First-principles data

monoclinic O₂Zr, gallium–carbon defect pair (Ga(Zr)–C(O)), charge +2, spin 1/2, on the O site with 3 Zr at a mean 2.09 Å, about C1 symmetry, nucleus: Zr with 7 O at 2.05 to 2.28 Å, 3.11 Å from the atom with the most spin | HSE06 (remark: the isotropic part lacks core polarization) | ⁹¹Zr dipolar hyperfine term T (A∥ = a_iso + 2T): -1.59 MHz